Simulation summary

Na2AgAlAs2 [Ibam] | DFT (r2SCAN) | E(VB) − E(VB−1): 0.45 eV
indium tantalate [I41md, tetragonal] | DFT (r2SCAN) | E(VB) − E(VB−1): 0.31 eV
C9H10N2S [P-1, triclinic] | r2SCAN+rVV10 | E(VB) − E(VB−1): 0.00 eV
C9H7N3O [C2/c, monoclinic] | r2SCAN+rVV10 | E(VB) − E(VB−1): 0.00 eV
Cs5CuO2Se [P4/mmm, tetragonal] | r2SCAN+rVV10 | E(VB) − E(VB−1): 0.00 eV
Na4Mg3H10 [I4/mmm, tetragonal] | DFT (r2SCAN) | E(VB) − E(VB−1): 0.11 eV
Rb3ErY2Se6 [C2/m, monoclinic] | r2SCAN+rVV10 | E(VB) − E(VB−1): 0.00 eV
Tl3Nd2DyTe6 [C2/m, monoclinic] | r2SCAN+rVV10 | E(VB) − E(VB−1): 0.90 eV